crystal	theory	remark	result
lone O ad-atom on Rh(111)	r2SCAN+rVV10	this method missed its lab check on barriers; the slab's magnetism may be an artefact	E_a for hopping along the fast-diffusion direction 0.539 eV
W monomer on Cu(100) with a quarter of the first-layer atoms replaced by Ga	PBEsol	not checked against measurements; the adatom is metastable, as it's lower once it enters or rearranges the surface; functionals disagree on its spin; the added element's arrangement is assumed	E_a for hopping along the fast-diffusion direction 0.925 eV; activation energy for adatom exchange with a surface atom 0.298 eV
a single Co adatom on Pt(111) under 3% of biaxial compression	r2SCAN+rVV10	not checked against measurements	E_a for hopping along the fast-diffusion direction 0.176 eV
a single Pd adatom on Ru(0001)	r2SCAN+rVV10	this method missed its lab check on barriers; the program warned about an electronic state	E_a for hopping along the fast-diffusion direction 0.164 eV
lone B ad-atom on Ta(100)	r2SCAN+rVV10	this method missed its lab check on barriers	E_a for hopping along the fast-diffusion direction 2.193 eV